Computed values

trigonal InGaSSe in P3̄m1, under biaxial strain of +3.6% in the (0001) plane
functional: PBE+D3(BJ)
volume: 26.4 Å³ per atom

monoclinic CdSnGe₂O₇ in C2, ε_[100] = +2%, uniaxial
functional: LAK
hole mass (harmonic mean over directions): 2.511 m_e